crystal, case, method, remark, result
GaSb (F-43m) at a substitutional Mg doping level of 2.7×10²⁰ cm⁻³ (Ga-site dopant fraction x = 1.56%), "periodic array of neutral dopants, at the undoped r2SCAN+rVV10 lattice, no spin-orbit coupling", TASK on r2SCAN geometries, not checked against measurements, Ec(L) − E_CBM in the undoped host 0.217 eV; change from undoped to doped in the band-edge-referenced energy of the L conduction valley -0.007 eV; energy separation of the Δ valley at 0.81 ΓX from the conduction band edge in the undoped material 0.670 eV; (EΔ − Ec)_doped − (EΔ − Ec)_undoped for the conduction valley at k = 0.81 ΓX -0.011 eV
GaSb (F-43m) with Sn on 3.12% of the Sb sites (5.5×10²⁰ cm⁻³), "periodic array of neutral dopants, at the undoped r2SCAN+rVV10 lattice, no spin-orbit coupling", DFT (r2SCAN), not checked against measurements, Ec(L) − E_CBM in the undoped host 0.194 eV; change from undoped to doped in the band-edge-referenced energy of the L conduction valley -0.020 eV; energy separation of the Δ valley at 0.81 ΓX from the conduction band edge in the undoped material 0.557 eV; (EΔ − Ec)_doped − (EΔ − Ec)_undoped for the conduction valley at k = 0.81 ΓX -0.030 eV
"heavily phosphorus-doped ZnTe (F-43m, 1.1×10²¹ dopant atoms/cm³ on 6.25% of the tellurium sites)", "periodic array of neutral dopants, at the undoped r2SCAN+rVV10 lattice, no spin-orbit coupling", DFT (r2SCAN), not checked against measurements, Ec(L) − E_CBM in the undoped host 0.355 eV; change from undoped to doped in the band-edge-referenced energy of the L conduction valley 0.037 eV
"heavily zirconium-doped GaAs (F-43m, 1.4×10²¹ dopant atoms/cm³ on 6.25% of the gallium sites)", "periodic array of neutral dopants, at the undoped r2SCAN lattice, no spin-orbit coupling", LAK on r2SCAN geometries, not checked against measurements, Ec(L) − E_CBM in the undoped host 0.276 eV; change from undoped to doped in the band-edge-referenced energy of the L conduction valley -0.087 eV
SiGe (F-43m) with Pb on 1.56% of the Si sites (3.7×10²⁰ cm⁻³), "ordered alloy, periodic array of neutral dopants, at the undoped r2SCAN lattice, no spin-orbit coupling", TASK on r2SCAN geometries, not checked against measurements, Ec(L) − E_CBM in the undoped host 0.541 eV; change from undoped to doped in the band-edge-referenced energy of the L conduction valley 0.003 eV
GaSb (F-43m) with Tl on 3.12% of the Ga sites (5.5×10²⁰ cm⁻³), "periodic array of neutral dopants, at the undoped r2SCAN+rVV10 lattice, no spin-orbit coupling", TASK on r2SCAN geometries, not checked against measurements, Ec(L) − E_CBM in the undoped host 0.225 eV; change from undoped to doped in the band-edge-referenced energy of the L conduction valley -0.006 eV; energy separation of the Δ valley at 0.81 ΓX from the conduction band edge in the undoped material 0.684 eV; (EΔ − Ec)_doped − (EΔ − Ec)_undoped for the conduction valley at k = 0.81 ΓX -0.006 eV